Calculated properties

| formula | space group | case | method | remark | result |
|---|---|---|---|---|---|
| trigonal silver fulminate (AgNCO) | R-3 | - | CAM-B3LYP | - | calculated largest eigenvalue gap in the neighborhood of the Fermi level 7.335 eV; calculated E_LUMO − E_HOMO 7.335 eV |
| monoclinic Al3Ga3In2N8 | Cm | point defect V_{N} (q = 0) (site 4 of 8), 32-atom cell | PBEsol | doubtful | calculated largest eigenvalue gap in the neighborhood of the Fermi level 1.700 eV |
| rhombohedral WBi6O12 | R-3 | point defect S_{O} (next to 1 W), 1 in 24 | r2SCAN | doubtful: a label or description may not fit the structure that was computed | mean separation between the doped site and its nearest neighbour (NN) 2.539 angstrom |
| SrHOCl | P63mc | (11-20) surface, 8.2 Å film | HSE06 | - | calculated E_g^dir 5.723 eV |